Computed values

diffusion of the Cu vacancy along the coincidence interface of Al-terminated θ-CuAl2(001) with TiN(001), lattices matched 1:4 by surface cells, in-plane rotation 0°, TiN lattice strained to fit by 0.3% and 0.3% by RPBE (remark: the same calculation in r2SCAN missed its lab check; an idealized interface) -> segregation energy relative to the same defect in bulk CuAl<sub>2</sub> (negative = favourable) 0.08 eV
diffusion of the Al vacancy along the coincidence interface of Al-terminated θ-CuAl2(001) with O-terminated α-quartz SiO2(0001), lattices matched 3:5 by surface cells, in-plane rotation 15°, SiO<sub>2</sub> lattice strained to fit by 3.5% and -0.4% by r2SCAN meta-GGA (remark: this method missed its lab check; an idealized interface; may depend on the cell's width) -> segregation energy relative to the same defect in bulk CuAl<sub>2</sub> (negative = favourable) -1.50 eV
diffusion of the Cu vacancy along the metastable form of the coincidence interface of Al-terminated θ-CuAl2(001) with Ta-terminated WC-type TaN(0001), lattices matched 3:15 by surface cells, in-plane rotation 15°, TaN lattice strained to fit by 0.1% and -3.7% by GGA-PBEsol (remark: the same calculation in r2SCAN missed its lab check; an idealized interface; the clean interface may be only metastable) -> segregation energy relative to the same defect in bulk CuAl<sub>2</sub> (negative = favourable) -0.91 eV
diffusion of the Al self-interstitial along the metastable form of the Σ5 (310)[001] symmetric tilt grain boundary in θ-CuAl2 by RPBE (remark: not checked against measurements; metastable, as the host can rebuild around the defect; the defect's lowest form includes an antisite, and might come apart) -> segregation energy relative to the same defect in bulk CuAl<sub>2</sub> (negative = favourable) -1.15 eV